DFT results

crystal	space group	case	functional	substitution energy [eV]
AuBi2Y	P4/mmm, No. 123	Pb_Bi, 1/16 substitution	GGA-PBEsol	0.1